First-principles data

crystal; space group; system; functional; result
GeS2; P42/nmc; +3.6% shear strain between [100] and [001]; PET-MAD-S 1.6+D3(BJ) (machine-learned potential); "strain energy per atom 0.903 meV/atom; tangential stress 0.345 GPa"
CuCd2GaSe4; I-4; (110) biaxial strain, ε = -2.4%; r2SCAN; "strain energy per atom 8.645 meV/atom; half-trace of the in-plane stress tensor (compression negative) -2.307 GPa"
GeSb2Te4; R3m; (0001) biaxial strain, ε = -1%; rev-vdW-DF2; "strain energy per atom 1.507 meV/atom; half-trace of the in-plane stress tensor (compression negative) -0.760 GPa"
Zn6TiO8; Fm-3m; -0.75% [111] uniaxial strain; r2SCAN; "strain energy per atom 0.364 meV/atom; axial stress under uniaxial loading (tensile positive) -1.508 GPa"
CsTiO6Cl; P312; -1.2% biaxial strain in the (0001) plane; PBEsol; "strain energy per atom 3.375 meV/atom; half-trace of the in-plane stress tensor (compression negative) -2.999 GPa"
ScInSe2; P63/mmc; (0001) biaxial strain, ε = +1%; r2SCAN; "strain energy per atom 1.426 meV/atom; half-trace of the in-plane stress tensor (compression negative) 0.887 GPa"
GaBP2; R3m; (0001) biaxial strain, ε = +3%; LDA; "strain energy per atom 20.25 meV/atom; half-trace of the in-plane stress tensor (compression negative) 6.661 GPa"
1T-HfSe2; P-3m1; -1.6% uniaxial strain along [11-20]; r2SCAN+rVV10; "strain energy per atom 2.585 meV/atom; axial stress under uniaxial loading (tensile positive) -2.019 GPa"
WSSe; R3m; +0.5% biaxial strain in the (0001) plane; LDA; "strain energy per atom 0.715 meV/atom; half-trace of the in-plane stress tensor (compression negative) 1.367 GPa"
B3 MgSe; -; under biaxial strain of +2.4% in the (111) plane, other dimensions fixed; r2SCAN+D3(BJ); "strain energy per atom 10.69 meV/atom; half-trace of the in-plane stress tensor (compression negative) 2.631 GPa"
Rh6CuNiAl4; I4/mmm; -0.75% biaxial strain in the (100) plane; PET-OMat-S (machine-learned potential); "strain energy per atom 1.776 meV/atom; half-trace of the in-plane stress tensor (compression negative) -2.878 GPa"
ZrGa2; P6/mmm; +4.5% shear strain between [0001] and [11-20]; MACE-MPA-0 (machine-learned potential); "strain energy per atom 11.71 meV/atom; tangential stress 4.729 GPa"